Task: estimate the DD-PBE0 on HSE06 geometries result for the point defect Mo_Ti in rutile titanium dioxide (space group P4_2/mnm) (charge +1, spin 1/2, about Cs symmetry, nucleus: Ti with 6 O at 1.91 to 2.02 Å, 2.99 Å from the atom with the most spin, mean of 2 alike) (remark: hardly checked against measurements for such a metal; its structure isn't quite that of the measured centre).
Answer: isotropic hyperfine parameter a for ⁴⁷Ti -9.25 MHz and dipolar hyperfine constant T for ⁴⁷Ti (A∥ = a_iso + 2T) 0.23 MHz

Task: estimate the PBEsol on HSE06 geometries result for Ru on Ti's site in tetragonal SrTiO3 (space group I4/mcm) (charge +1, spin 3/2, about C1 symmetry, nucleus: Ti with 6 O at 1.87 to 2.04 Å, 3.93 Å from the atom with the most spin, mean of 3 alike) (remark: hardly checked against measurements for such a metal; some of the distortion may be the host's own).
Answer: isotropic hyperfine parameter a for ⁴⁷Ti 0.57 MHz and dipolar hyperfine constant T for ⁴⁷Ti (A∥ = a_iso + 2T) -0.05 MHz